Computed values

[r²SCAN] AgMgGe2O6 (C2/c, #15): calculated band gap = 0.66 eV